DFT results

As measured, AlN (hexagonal, P63mc) has a = 3.111, c = 4.974 Å (ceramic, after sintering at 4.95 GPa and 1700 C, X-ray diffraction). As measured, unstrained AlN (P63mc) has a density of 3.255 g/cm³ (ceramic, 98-99.8% purity). wurtzite aluminum nitride (P6₃mc, hexagonal) ((0001) biaxial strain, ε = +0.75%) was studied in DFT (PBEsol), where its unit-cell parameter a equals 3.138 Å, its lattice parameter c equals 4.966 Å, its theoretical density equals 3.214 g cm⁻³, its ⟨d_NN⟩ equals 1.901 Å, its shortest center-to-vertex distance in the N coordination polyhedron equals 1.901 Å and its maximum first-shell N–neighbour separation r_max equals 1.907 Å.
ScIn₂GaO₆ (R3, rhombohedral) ((0001) biaxial strain, ε = +3%) was studied in MACE-MPA-0 (machine-learned potential), where its V/N equals 12.4 Å^3/atom.